crystal	symmetry	system	method	volume [Å³ per atom]
orthorhombic intermetallic ScNbSn4	No. 22	(010) in-plane biaxial strain of +1%	revPBE	23.3
monoclinic Mg3In2N4 (magnesium indium nitride)	No. 15	-	DFT (PBE)	13.8